Calculated properties

formula & space group & system & method & length of lattice vector a [angstrom] & b lattice parameter [angstrom] & cell parameter along the c axis [angstrom] & average bond length at the dopant site (6 nearest neighbors) [angstrom] & volume change per atom [%] \\
\hline
Sb$_2$SeTe$_2$ & P$\bar{1}$ & bromine at the selenium position (BrSe) (6-fold site), 1 in 6 & r2SCAN+D3(BJ) & 4.289 & 11.05 & 11.29 & 3.177 & 1.424 \\